Sb3O2S3 (I4/mmm, tetragonal) was studied in r2SCAN+rVV10, where its oxygen electric field gradient (Vzz) equals -0.97 ×10²¹ V/m², its η of the EFG at O equals 0.80, its magnitude of CQ(O) equals 0.598 MHz and its frequency of the uppermost O NQR line equals 0.163 MHz.

Rh6Zn5Sn (Cmmm, orthorhombic) was studied in r2SCAN meta-GGA, where its tin electric field gradient (Vzz) equals -0.62 ×10²¹ V/m² and its η of the EFG at Sn equals 0.59.

Within r2SCAN meta-GGA, LaSc2Pd2 (I4/mmm, tetragonal) is found to have a lanthanum electric field gradient (Vzz) of 3.44 ×10²¹ V/m², a η of the EFG at La of 0.00, a magnitude of CQ(La) of 17.1 MHz, a frequency of the uppermost La NQR line of 3.67 MHz, a scandium electric field gradient (Vzz) of 1.32 ×10²¹ V/m² and a η of the EFG at Sc of 0.00.

Within r2SCAN+U, Mg3Fe2O7 (Cmc21) is found to have an iron electric field gradient (Vzz) of 3.11 ×10²¹ V/m² and a η of the EFG at Fe of 0.67.